Calculated properties

crystal, space group, system, measured, functional, result
SrGeF6, R-3m, -, -, PBEsol, reciprocal of the direction-averaged inverse hole effective mass 2.801 m0; arithmetic mean of the Voigt and Reuss shear moduli 22.26 GPa; isotropic Young's modulus in the Voigt–Reuss–Hill (VRH) scheme 59.76 GPa; elastic stiffness constant C11 82.51 GPa; elastic stiffness constant C12 56.03 GPa
aluminium phosphide, P4₂/mnm, -3% biaxial strain in the (100) plane, unstrained AlP (phase not stated): band gap = 2.5 eV (rounded value), HSE06, calculated energy band gap 2.5 eV